DFT-r2SCAN run on ScAlN2 (C2/m), Ge substituting for Al (site 3 of 3), 1 in 8 finished: energy of substitution = 4.2 eV
PET-OMat-S+D3(BJ) (machine-learned potential) run on CaYAgS3 (C2/m), P substituting for S (next to 4 Ag and 2 Y), 1 in 18 finished: energy of substitution = 1.6 eV
DFT-r2SCAN run on SrTa4O11 (P6322), Na substituting for Ta (site 1 of 2), 1 in 8 finished: energy of substitution = 14.3 eV
DFT-HSE06 run on tetragonal AgAlHg2S4 (No. 121), Zn_Ag, site fraction 1/5 (remark: doubtful: it includes the strain energy of another functional's geometry) finished: energy of substitution = 0.1 eV